Simulation summary

PtPdNi2Si4 (space group Pm) was studied in PBE, where its lattice constant a equals 5.418 Å, its lattice constant b equals 3.463 Å, its lattice constant c equals 5.883 Å, its density equals 7.991 g/cm³, its mean distance to the nearest neighbour equals 2.362 Å and its β of the conventional cell equals 90.05 °.

Within GLLB-SC, In2GaAl3P2N4 (space group P1) (biaxially strained by +1.2% in the (001) plane) is found to have a theoretical smallest direct gap of 2.371 eV.

Within PBEsol, AlNO4 (space group I-4) is found to have a density of 2.662 g/cm³, a mean distance to the nearest neighbour of 1.441 Å, a lattice constant a of 4.535 Å, a lattice constant c of 6.369 Å and a mean distance from the N site to its 4 nearest neighbours of 1.372 Å.

Within PBE, Cs2PdC2 (space group P-3m1) is found to have a hole mass (harmonic mean over directions) of 0.598 m_e.

Within SevenNet-0 (machine-learned potential), ZrGeO4 (space group Cmmm) is found to have a shear modulus (Hill average) of 96.62 GPa, a Young's modulus (Hill average) of 248.9 GPa, a Poisson's ratio (Hill average) of 0.288, a longitudinal speed of sound in a polycrystal of 7.694 km/s, a transverse speed of sound in a polycrystal of 4.197 km/s and an elastic Debye temperature of 617.5 K.

ε-FeSi was studied in revPBE, where its lowest optical phonon at the zone centre (negative if imaginary) equals 230.1 cm⁻¹.

Within PBEsol, a sheet of NbWTe4 is found to have a work function of 5.00 eV.

Within MACE-MPA-0 (machine-learned potential), Ti4Ir5Ni (space group P4/mmm) is found to have a formation energy of -0.69 eV/atom.